Q: What does transition-state theory on optB88-vdW//r2SCAN+rVV10 give for the reaction SiMe3(NMe2) → SiMe3* + NMe2* (SiMe3(NMe2) = (dimethylamino)trimethylsilane) on ZnO(0001) (wurtzite, hydroxylated, bridging OH 5.6/nm²) (lateral cell area 1.08 nm², under 10 Pa of gas) (remark: r2SCAN+rVV10 missed its lab check on sticking probabilities; includes a rearrangement of the surface; other bonds change too; the polar slab has an unscreened field; the product can fall back, so it assumes a further step that takes 1 s; the saddle may be that of another motion)?
A: The log10 of the net rate per site in s⁻¹ at 150 °C, ignoring competing reactions is 0.3, the log10 of the net rate per site in s⁻¹ at 250 °C, ignoring competing reactions is -0.4, the log10 of the net rate per site in s⁻¹ at 350 °C, ignoring competing reactions is -1.4 and the log10 of the net rate per site in s⁻¹ at 450 °C, ignoring competing reactions is -3.2.

Q: What does DFT-HSE06 give for interstitial H in BN [F-43m] (in its lowest form at each charge) (remark: not checked against measurements)?
A: The CTL (0/-1) referenced to the valence band edge, cell volume changed hydrostatically by +1.5% is 3.973 eV, the defect level (0/-1) above E_v with +2% biaxial strain in the (001) plane, in the energetically preferred orientation is 3.816 eV, the thermodynamic transition level (0/-1) relative to the valence band maximum, uniaxial stress along [110] giving -1% strain, energetically preferred orientation is 3.964 eV and the thermodynamic transition level (0/-1) relative to the valence band maximum, uniaxial stress along [110] giving +1% strain, energetically preferred orientation is 3.988 eV.

Task: estimate the PBEsol ΔSCF on r2SCAN+rVV10 geometries result for a surface Si atom (bonded to 3 N, and to O of the adsorbate; 1.2 Å below the adsorbate-free surface's top heavy atom) beside reacted Hf(OMe)4 (turned into C4H12FHfO4 (with F from the slab, on Si)) on β-Si3N4(0001) with 6.0 F and 6.0 NH per nm² (adsorbate coverage of 0.67 per nm²) (remark: its lab check passed, but had no case like this; other products may be lower).
Answer: silicon 2p3/2 ionisation energy referred to the adsorbate-free surface's vacuum level after calibration against a single measured line 107.08 eV and ΔBE(Si 2p3/2) vs. the substrate peak 0.46 eV

Q: What does ωB97X-D3(BJ) give for gaseous BaH2⁺ (doublet, rearranged, cation of: barium dihydride)?
A: The minimum internuclear distance r_min(Ba–H) is 3.074 Å and the angle between two Ba–H bonds is 14 °.

Task: estimate the HISS result for a near-interface V_O at Si(001)/SiO2, interface model 2 (5.0 Å into the amorphous SiO2 from interface 1, total charge 0, reaction: Si-Si + H2O → Si-OH + H-Si) (remark: one path at one site in one model; may include a change elsewhere in the stack; not checked against measurements).
Answer: activation energy of the forward reaction 1.38 eV, activation energy for the reverse reaction, E_a,r 3.38 eV and reaction energy (negative = exothermic) -1.99 eV

Task: estimate the DFT-PBEsol result for CaTiO3 perovskite ((001) film at +2% biaxial strain, space group Pmn21, pseudocubic axes a ≤ b) (remark: the same calculation in r2SCAN+rVV10 missed its lab check; the cell is polar, so this may be a frozen ferroelectric's response; r2SCAN+rVV10 missed a lab check of how strain shifts anatase's soft mode).
Answer: polar soft-mode frequency ω_SM along a 119 1/cm, polar soft-mode frequency ω_SM along b 119 1/cm, soft phonon frequency for polarization along c 144 1/cm, fraction of the a-axis ionic permittivity due to the soft mode 0.11, proportion of the ionic dielectric response along b arising from the soft phonon 0.11 and ratio of the soft-mode dielectric strength to the ionic permittivity along c 0.31

Q: What does PBEsol on HSE06 geometries give for an O vacancy (charge +2; 5.1 Å into the amorphous Al2O3 from the interface; nearest its centre are O at 2.2 Å, Al at 2.2 Å and Al at 2.2 Å) in a stack of amorphous Al2O3 on amorphous InGaZnO4 (remark: atoms' shifts narrowly missed their lab check; one small model of the interface; includes a wider rearrangement of the stack)?
A: The defect-induced O 1s XPS binding energy shift in the initial-state approximation for the one atom of the lower-valued of 2 types located 2.6 Å from the center of the defect is 0.73 eV, the defect-induced ΔE_B(O 1s) (initial state, one atom 2.6 Å from the defect center, higher of 2 distinct values there) is 0.85 eV, the defect-induced O 1s core-level binding-energy shift without final-state effects, for an individual atom 2.7 Å from the defect centre is 0.70 eV, the defect-induced O 1s core-level binding-energy shift without final-state effects, for an individual atom 2.8 Å from the defect centre is 0.72 eV, the defect-induced O 1s core-level binding-energy shift without final-state effects, for an individual atom 3.1 Å from the defect centre is 0.54 eV and the defect-induced initial-state O 1s binding-energy shift averaged over 2 atoms 3.3 Å from the defect center is 0.42 eV.

Task: estimate the DFT-r2SCAN result for heavily doped Ge (Fd-3m) with Sn substituting for 1.56% of the host atoms (6.8×10²⁰ cm⁻³) (periodically doped with neutral impurities, r2SCAN cell parameters from before doping, excluding SOC, CB edge read at the L point) (remark: not checked against measurements).
Answer: CB velocity ratio (doped/undoped, corrected for zone folding, at the E_F expected for 1 e⁻ per dopant) 1, unfolded conduction-band spectral weight at the Fermi level expected for one electron per dopant 98 %, tin admixture in the conduction band at the level reached if each dopant gave one electron 0.8 % and wavefunction weight of the undoped conduction band on the replaced atom, at the nominal Fermi level for one electron per impurity atom 1.6 %